Compound  Case  Theory  Remark  ΔE of ligand uptake [eV]
β-ZrF4(-111) surface  reaction ZrH3* + F* + H2(g) → ZrH4* + HF(g) at a top Zr atom (originally bonded to 6 F), in-plane supercell area: 1.80 nm2  RPBE//r²SCAN+rVV10  not checked against measurements  1.19